Simulation summary

rev-vdW-DF2//r²SCAN+rVV10 predicts that the reaction Al* + 3 F* + HNMe2(g) → Al vacancy + AlF2(NMe2)(g) + HF(g) at a top Al atom (originally bonded to 6 F) on α-AlF3(01-12) at its sixfold site (1.92 nm² cell) (remark: r2SCAN+rVV10 missed its lab check on which materials etch) has an overall reaction energy per atom removed of 5.66 eV.
rev-vdW-DF2//r²SCAN+rVV10 gives the reaction Sn* + 4 F* + 4 SiBr4(g) → Sn vacancy + SnBr4(g) + 4 SiFBr3(g) at a top Sn atom (originally bonded to 6 F) on SnF4(001) (1.65 nm² cell) (remark: r2SCAN+rVV10 missed its lab check on which materials etch) an overall reaction energy per atom removed of -0.82 eV.